| Crystal | Space group | Case | Method | Remark | Substitution energy [eV] |
|---|---|---|---|---|---|
| Cd2Zn3O5 | Imm2 | Cd-site Ga (GaCd), 1 in 6 | PBEsol+D3 | doubtful: it includes the strain energy of another functional's geometry | -1.96 |
| Sr3LaTaAl3O12 | Amm2 | Al-site Sn (SnAl) (site 2 of 2), 1 in 6 | HSE06 | - | 1.65 |
| TaAlB | C2/c | B-site Ga (GaB), 1 in 10 | MS0 | doubtful: it includes the strain energy of another functional's geometry | 2.46 |
| delafossite CuAlO2 | R-3m | As substituting for O, 1 in 14 | r2SCAN | - | 8.92 |
| Hg2STe | P-4m2 | Te-site P (PTe), 1 in 8 | PBEsol | - | 0.83 |
| L12 ZrRh3 | Pm-3m | Hf substituting for Zr, 1 in 8 | HSE06 | - | -0.16 |
| MgMnSn | P4/nmm | Mg-site Cd (CdMg), 1 in 8 | LDA | doubtful: it includes the strain energy of another functional's geometry | 0.50 |
| Y2Pt3CuGe4 | C222 | Pt-site Ni (NiPt) (4-fold site), 1 in 9 | LDA | doubtful: it includes the strain energy of another functional's geometry | 0.46 |
| stannite-type Cu2ZnGeTe4 | - | Cu-site Pb (PbCu), 1 in 8 | r2SCAN+rVV10 | - | 1.36 |
| orthorhombic Cu2ZnGeS4 | - | S-site Si (SiS) (site 1 of 3), 1 in 16 | HSE06 | doubtful: it includes the strain energy of another functional's geometry | 2.94 |
| In2Ga5P3Sb4 | Cm | Te substituting for P (next to 4 In), 1 in 9 | optB88-vdW | doubtful: it includes the strain energy of another functional's geometry | 0.32 |
| CrGaAl2 | I4/mmm | Cr-site Sb (SbCr), 1 in 8 | HSE06 | - | 2.40 |
| Sr2NbN3 | C2/c | N-site Si (SiN) (site 3 of 4), 1 in 12 | PBEsol | - | 3.48 |
| MgYCuP2 | P3m1 | Mg-site In (InMg), 1 in 9 | r2SCAN+SOC | doubtful: it includes the strain energy of another functional's geometry | 1.81 |
| Cs2AgAuTe2 | P-6m2 | Cs-site Ba (BaCs), 1 in 8 | N12 | - | -0.14 |
| L12 PtNi3 | Pm-3m | Pt-site W (WPt), 1 in 8 | r2SCAN | - | 0.98 |